DFT results

ScSi (Amm2) | DFT (r2SCAN) | crystal density: 3.16 g/cm^3 | formation energy with respect to competing phases: 131 meV atom⁻¹ | atomisation energy per atom: 5.08 eV per atom | density of states at the Fermi level: 0.58 per eV per atom [experimental value: ScSi (Cmcm): density = 3.363 g/cm³ (X-ray)]
monoclinic Ag₄Bi₂Mg (C2/m) | r²SCAN+rVV10 | crystal density: 9.16 g/cm^3 | formation energy with respect to competing phases: 30 meV atom⁻¹